First-principles data

Task: estimate the r2SCAN+rVV10 result for the (103) surface of CaPbTe2 [I41/amd].
Answer: surface energy 0.52 J/m²